At the PBEsol ΔSCF on r²SCAN geometries level, an interstitial H atom in m-HfO2 (charge -1, atom: Hf with 1 H at 1.99 Å and 7 O at 2.05 to 2.31 Å, 2.0 Å from the defect) (remark: such values missed their lab check, which had only other elements; the frozen core may make Hf's shifts 10 to 20% too large) shows a Hf 4f XPS chemical shift relative to the defect-free host of -0.51 eV.
At the HSE06 ΔSCF on r²SCAN geometries level, a Sb dopant on a Hf site in ZrHfO4 [#7] (polar orthorhombic phase, Hf and Zr in alternate (001) planes, charge +1, atom: Hf with 7 O at 2.02 to 2.40 Å, 3.5 Å from the defect) (remark: such values missed their lab check, which had only other elements; the frozen core may make Hf's shifts 10 to 20% too large) shows a Hf 4f XPS chemical shift relative to the defect-free host of 0.21 eV.
According to HSE06 ΔSCF, a Hf atom (bonded to 5 O at 2.05 to 2.23 Å and 1 Si at 2.75 Å; 2.0 Å from the defect's centre; 1.2 Å into the monoclinic HfO2 from the interface) at an O vacancy (charge -1; spin moment 1 μB; 0.5 Å into the monoclinic HfO2 from the interface) in a stack of m-HfO2(001)/a-SiO2 heterostructure (remark: atoms' shifts narrowly missed their lab check; one small model of the interface; the mean of any spin-split line; includes a move of the unpaired electrons, which photoemission may not show; the frozen core made Hf's shifts 21% too large in test molecules) has a Hf 4f chemical shift relative to the same atom in the absence of the defect of -2.11 eV.
At the LAK ΔSCF on r²SCAN geometries level, a Hf atom (bonded to 6 O at 1.98 to 2.40 Å and 1 N at 2.51 Å; 3.7 Å from the defect's centre; 2.7 Å into the monoclinic HfO2(010) from the electrode's outer plane) at Ti on Hf's site (3.3 Å into the monoclinic HfO2(010) from the electrode's outer plane) in a stack of TiN(001)/monoclinic HfO2(010)/TiN(001) capacitor (remark: atoms' shifts narrowly missed their lab check; one small model of the interface; the stack has a lower, rebuilt form; includes a wider rearrangement of the stack; without the defect, a final state screened by an electron from the metal, up to 1 eV under the poorly screened one; a final state screened by an electron from the metal, up to 1 eV under the poorly screened one; the frozen core made Hf's shifts 21% too large in test molecules) shows a Hf 4f chemical shift relative to the same atom in the absence of the defect of 0.51 eV.
At the PBEsol ΔSCF on HSE06 geometries level, a Hf atom (bonded to 6 O at 1.99 to 2.71 Å; 2.2 Å from the defect's centre; 0.7 Å into the amorphous HfO2 from the interface) at an O vacancy (charge +2; 0.3 Å into the amorphous Al2O3 from the interface) in a stack of amorphous HfO2 on amorphous Al2O3 (remark: atoms' shifts narrowly missed their lab check; one small model of the interface; includes a wider rearrangement of the stack; atoms move off their sites; the defect has rebonded away from its first site; the frozen core made Hf's shifts 21% too large in test molecules; not converged with the cell's size) shows a Hf 4f binding energy shift relative to the average inside the defect-free amorphous HfO2 of 0.80 eV and a Hf 4f binding energy shift due to initial-state effects, relative to the line averaged over the interior of the amorphous HfO2 before the defect is introduced of 0.66 eV.